DFT results

At the DFT-HSE06 level, GeSiTi (#38) (-0.75% biaxial strain in the (010) plane) shows a density of states within about 0.2 eV of the Fermi level of 0.180 states/eV per atom.